Computed values

At the r2SCAN level, Ta2Pt in Fmmm shows a plasma energy of 5.77 eV, a √⟨v_F²⟩ of 4.94 ×10⁵ m/s, a ρ_0 × λ of 7.91 ×10⁻¹⁶ Ω m², a smallest intraband plasma frequency of 5.19 eV, an ω_p,max of 6.73 eV and a ρλ along the most favorable axis of 5.53 ×10⁻¹⁶ Ω m².
According to r2SCAN, TeO2 in Fdd2 has a stiffness matrix element C44 of 5.1 GPa, a stiffness matrix element C55 of 11.9 GPa and a stiffness matrix element C66 of 108 GPa.
At the r2SCAN level, NaCeAu2P2 in P-3m1 shows a V/N of 21.1 Å3/atom.
At the r2SCAN level, Cs2PtC2 in P-3m1 shows a mean Bader atomic volume of cesium of 39.0 Å^3, a mean Bader atomic volume of platinum of 34.2 Å^3 and a mean Bader atomic volume of carbon of 16.2 Å^3.
According to r2SCAN, Fe5Zn2Al in I4/mmm has a 450 nm reflectance of 54 %, a 550 nm reflectance of 60 %, a 633 nm reflectance of 62 % and a 650 nm reflectance of 62 %.
According to r2SCAN, Ca2Pd3AgGe4 in P-4m2 has an interband contribution to ε_2 at 3 eV of 3.8 and an interband contribution to ε_2 at 5 eV of 6.7.
According to r2SCAN, TiTaIn2 in P4/mmm has a mean Bader atomic volume of titanium of 14.1 Å^3, a mean Bader atomic volume of tantalum of 18.9 Å^3 and a mean Bader atomic volume of indium of 22.0 Å^3.
At the HSE06 level, (NH4)2Be2NiF8·6H2O in P21/c shows a computed VBM–CBM gap of 6.53 eV.
According to r2SCAN, TiNbMnCo in P4mm has an EFG V_zz (Co) of -1.04 ×10²¹ V/m², a η_Q(Co) of 0.00, an abs(C_Q) for Co of 10.5 MHz and a highest pure quadrupole resonance frequency of cobalt of 2.26 MHz.
At the r2SCAN level, Zr6IrAu in I4/mmm shows a σ_abs/V for a small spherical nanoparticle in water at λ = 400–700 nm of 16 μm²/μm³ and a σ_abs/V for a small spherical nanoparticle in water at λ = 700–1350 nm of 3.7 μm²/μm³.
According to r2SCAN+rVV10, C5H5Ag2Cl2NS in P21/c has a modulus of rigidity (G) of 8.5 GPa, a modulus of elasticity of 22.7 GPa, a Poisson ratio (ν) of 0.34, a crystal density of 3.23 g/cm^3, a bulk modulus (K) of 22.8 GPa and a universal elastic anisotropy (A_U) of 1.2.
At the r2SCAN level, CaPt5Si3 in Cmcm shows a DOS(E_F) (with SOC) of 0.33 per eV per atom and a cohesive energy including spin-orbit coupling of 5.46 eV atom⁻¹.
At the r2SCAN level, MnNiRhSn in F-43m shows a crystal density of 9.50 g/cm^3.
According to HSE06, Tl3PuCl6 in P21/c has a computed VBM–CBM gap of 3.52 eV.
At the r2SCAN level, HfCoB3 in Cmcm shows a 450 nm reflectance of 47 %, a 550 nm reflectance of 55 %, a 633 nm reflectance of 54 % and a 650 nm reflectance of 54 %.
According to r2SCAN, ordered W0.5Mo0.5 in Imma has a DOS(E_F) of 0.45 per eV per atom.
At the r2SCAN+U level, NaFeZr2F11 in C2/m shows a number of 3d electrons per iron atom in filled states of 6.1, an occupied Fe 3d band centre relative to the VBM of -3.25 eV, a number of 4d electrons per zirconium atom in filled states of 1.5, an occupied Zr 4d band centre relative to the VBM of -6.44 eV, a number of 2p electrons per fluorine atom in filled states of 5.6 and an occupied F 2p band centre relative to the VBM of -5.30 eV.
According to r2SCAN+rVV10, C11H8N2 in P-1 has a hull distance of 270 meV per atom, an E_coh of 5.28 eV atom⁻¹ and a crystal density of 1.35 g/cm^3.
At the r2SCAN level, CuMnSbS4 in Imma shows an average Cu Bader charge of 0.62 e, an average Mn Bader charge of 1.31 e, an average Sb Bader charge of 1.50 e and an average S Bader charge of -0.86 e.
At the r2SCAN level, Hf2NiB2 in Cmmm shows a nearest-neighbour spacing d(B–B) of 1.83 Å, a first-neighbor distance r(Ni–B) of 2.37 Å and a first-neighbor distance r(Hf–B) of 2.48 Å.
At the r2SCAN+SOC level, Na3RhCl6 in P-31c shows a valence-band spin splitting of 0.00 meV, a valence-band linear Rashba/Dresselhaus spin-splitting coefficient of 0.00 eV Å, a spin-splitting energy ΔE (CB) of 0.00 meV and a spin-splitting parameter α of the conduction band of 0.00 eV Å.
At the r2SCAN level, Zr10IrSb5 in I422 shows a first-neighbor distance r(Ir–Sb) of 2.80 Å, a nearest-neighbour spacing d(Zr–Zr) of 2.80 Å, a first-neighbor distance r(Zr–Ir) of 2.90 Å and a first-neighbor distance r(Zr–Sb) of 2.92 Å.
According to HSE06, Rb2LiNd(BO3)2 in Pbcm (remark: 4f levels left out) has a computed VBM–CBM gap of 6.05 eV.
According to r2SCAN, V6WCr2 in P-1 has a computed VBM–CBM gap of 0.00 eV.